At the rev-vdW-DF2 level, Sn2S3Se (space group Cm) shows a theoretical energy gap of 0.90 eV.

At the HSE06 hybrid DFT level, a 2D slab of WMoS₃Se (space group Cm, monoclinic) (1-layer) (remark: doubtful) shows an electron affinity of 3.47 eV.